A neutral O vacancy in Sc4HfSiO4(AsO4)4 [#74] was studied in DFT (r2SCAN), where its change in total cell magnetization due to one vacancy equals 0.00 Bohr magnetons.
A neutral Ni vacancy in NiGa2 [Pmm2] was studied in DFT (r2SCAN), where its change in total cell magnetization due to one vacancy equals 0.00 Bohr magnetons.
A neutral Te vacancy in Sr3Ca2As2Te2 [#166] was studied in r2SCAN+rVV10, where its change in total cell magnetization due to one vacancy equals 0.00 Bohr magnetons.
A neutral O vacancy in BaSrPb2O6 [#31] was studied in DFT (r2SCAN), where its change in total cell magnetization due to one vacancy equals 0.00 Bohr magnetons.
A neutral S vacancy in CoMnS2 [#122] was studied in DFT (r2SCAN), where its change in total cell magnetization due to one vacancy equals 2 Bohr magnetons.
A neutral In vacancy in Na3In2P3 [#36] was studied in r2SCAN+rVV10, where its change in total cell magnetization due to one vacancy equals 1 Bohr magnetons.
A neutral N vacancy in Mo6Ni3GaN2 [#155] was studied in DFT (r2SCAN), where its change in total cell magnetization due to one vacancy equals 0.00 Bohr magnetons.
Within r2SCAN+rVV10, a neutral Bi vacancy in CsNaBiS2 [#7] is found to have a change in total cell magnetization due to one vacancy of 1 Bohr magnetons.